DFT results

Within RPBE//rev-vdW-DF2, CH3OH adsorbed on Al-terminated D023-ZrAl3(110) (remark: the same calculation in rev-vdW-DF2 missed its lab check on binding energies) is found to have a ΔG of adsorption at 200 °C and a pressure of 10 Pa, harmonic adsorbate model of 0.84 eV, a ΔG of adsorption at 300 °C and a pressure of 10 Pa, harmonic adsorbate model of 1.08 eV and a ΔG of adsorption at 400 °C and a pressure of 10 Pa, harmonic adsorbate model of 1.31 eV.